DFT results

With DFT-HSE06, we obtain for NaFeCr2O8 (space group C2/m, #12) a calculated band gap of 3.10 eV. Calculations on Cs3Pm2TbSe6 (space group C2/m, #12) with DFT-HSE06 (remark: 4f levels left out) yield a calculated band gap of 2.56 eV.